Task: estimate the r²SCAN+rVV10 result for an isolated Sb adatom at the B-type step (triangular microfacet) on Hf(0001) (remark: this method missed its lab check on barriers; the slab's magnetism may be an artefact).
Answer: E_a for hopping on the upper terrace 0.091 eV, diffusion barrier for hopping along the lower step edge 0.515 eV, Ehrlich–Schwöbel barrier via hopping (saddle-point energy at the step minus that on the terrace) 0.642 eV and ESB for descent by exchange (descent transition state relative to terrace transition state) 0.088 eV

Task: estimate the rev-vdW-DF2 result for MoCp2Cl2 adsorbed on Mo(110) precovered with 11.4 H per nm² (supercell area of 1.75 nm²) (remark: this method missed its lab check on clean surfaces; an adsorbed state may be short-lived; it may split as it lands; it binds differently on the clean surface).
Answer: adsorption energy difference from the bare surface (positive if weaker) 0.95 eV

Q: What does PBE0-D3(BJ)//ωB97X-D3(BJ) give for the gas-phase ion-pair formation e⁻ + NbF5(NCMe) → NbF5⁻ + MeCN⁺ + e⁻ (NCMe: acetonitrile) (remark: not checked against measurements)?
A: The 0 K thermochemical limit for the reaction is 10.80 eV.

Task: estimate the r²SCAN on r²SCAN+rVV10 geometries result for a Cl atom (in Cl2HSi; bonded to Si; Cl-Si 2.07 Å) of reacted SiHCl3 (split into Cl2HSi (on O) and Cl (on Zn)) on fluorinated wurtzite ZnO(10-10), with 11.9 F per nm² (coverage 0.75 per nm²) (remark: the surface is metastable, as it has a lower form; other products may be lower).
Answer: ground-state q_Bader(Cl) -0.71 e, QTAIM charge of Cl in the presence of the core hole, including the hole's charge 0.02 e and Bader electrons gained by the adsorbate upon core-hole creation (overestimates the charge transfer) 0.16